Calculated properties

La3Pt2 in R-3, neutral V_La defect (10-fold site), La-rich limit, 30-atom supercell by PBEsol (remark: doubtful: a label or description may not fit the structure that was computed) -> formation energy 0.99 eV